Calculated properties

Q: What does MEAM (force field) give for Co$_4$Pd (space group R$\bar{3}$m, #166)?
A: The bulk modulus K is 218 GPa.